Simulation summary

Calculations on SrSi4O9 in No. 5 with r²SCAN+rVV10 yield a CBM effective mass of 0.60 m₀.
With EAM (force field), we obtain for CoCu5 in No. 123 (remark: without LO-TO splitting) a highest optical phonon frequency at Γ of 287 1/cm.
With rSCAN, we obtain for CsPbBr3 in No. 63 (remark: doubtful: it includes the strain energy of another functional's geometry) an E_f of -1.6 eV/atom.
With HSE06, we obtain for PdSi in C2/m a mean density of states in a window of roughly ±0.2 eV centred on EF of 0.211 states/eV per atom.
Calculations on Ta6FeBi2 in No. 189 with TM yield a mean density of states in a window of roughly ±0.2 eV centred on EF of 0.648 states/eV per atom.
Calculations on Cu4ScInAl2S4Se4 in No. 5 (+2% biaxial strain parallel to (100), zero out-of-plane strain) with r2SCAN yield a calculated direct band gap of 1.154 eV.
Calculations on AlB4N5 in I-4m2 (-1.5% biaxial strain in the (100) plane, other dimensions held) with LDA yield a calculated electronic band gap of 3.1 eV.
With r2SCAN, we obtain for MgIrZn2O6 in No. 146 an E_f of -1.5 eV/atom.
With MACE-MPA-0 (machine-learned potential), we obtain for Na2CuSbS4 in No. 38 (remark: doubtful: it relaxed to a cell whose proportions differ from the given one's by over 8%) a volume of 26 Å3/atom.
With r²SCAN+SOC, we obtain for PdAgSn4 in P4/mmm an E_f of -0.1 eV/atom.
Calculations on In2Se in No. 12 with PBEsol yield a volume of 26 Å3/atom.
With DD-PBE0, we obtain for Al2TiO5 in No. 58 (in the Al2SiO5 lattice) a calculated direct band gap of 6.933 eV.
With r2SCAN, we obtain for EuZnIn in No. 44 (ε_biax = +1.6% in the (001) plane) a volume of 26 Å3/atom.
With LDA, we obtain for PtNi2Si4 in No. 166 a mean density of states in a window of roughly ±0.2 eV centred on EF of 0.268 states/eV per atom.
Calculations on Ba3P2O2Se6 in No. 164 with r2SCAN yield a calculated electronic band gap of 1.4 eV.
Calculations on TiMoCo in No. 44 (in the WMoCo lattice) with PBEsol yield a mean density of states in a window of roughly ±0.2 eV centred on EF of 1.137 states/eV per atom, a mean magnitude of the group velocity on the Fermi surface of 2.385 10⁵ m/s, a Voigt–Reuss–Hill shear modulus of 55.69 GPa, a VRH-averaged elastic modulus E of 152.6 GPa, a VRH Poisson's ratio of 0.370 and a polycrystalline longitudinal elastic wave velocity vl of 5.769 km s⁻¹.
With PBEsol, we obtain for Sr2CuNiO3Se in P4/nmm a total magnetic moment per atom of 0.1 μ_B/atom.
With LAK, we obtain for MgBi2O4 in No. 12 a CBM effective mass of 0.63 m₀.
Calculations on Na4BaAs2 in No. 166 (ε_biax = +3% in the (10-10) plane) with r2SCAN yield a harmonic average of the effective mass of holes over crystal directions of 0.358 m₀, an E(ε) − E(0) of 8.577 meV per atom and an average in-plane normal stress (+ tensile, − compressive) of 1.577 GPa.
Calculations on Li5PS4Cl2 in No. 38 (-4.5% uniaxial deformation along [010]) with HSE06@PBE yield a calculated electronic band gap of 3.6 eV.
With HISS, we obtain for C5H5BrClN in No. 29 (at a pressure of 2 GPa) (remark: doubtful) a harmonic average of the effective mass of holes over crystal directions of 3.373 m₀.
Calculations on Ti3Zr3VBi2 in No. 189 (in the Hf3Zr3VBi2 lattice) with SOGGA yield a calculated electronic band gap of 0.0 eV.
With r²SCAN+D3(BJ), we obtain for RbOsOBr4 in No. 12 (remark: doubtful: the average over energy may be far from the value at the Fermi level itself, and can even change the other way) a mean density of states in a window of roughly ±0.2 eV centred on EF of 0.859 states/eV per atom.
With HSE06, we obtain for Zr4FeN2 in Cmcm (spins ferromagnetic) (remark: doubtful: it includes the strain energy of another functional's geometry) an E_f of -1.1 eV/atom.